At the PBEsol on HSE06 geometries level, a C interstitial defect paired with substitutional Al in Si (charge 0, spin 1/2, about C2v symmetry, nucleus: Si with 4 Si at 2.36 to 2.37 Å, 4.95 Å from the atom with the most spin, mean of 4 alike) shows a spin density integrated over the atom's Voronoi cell of 0.003 electrons.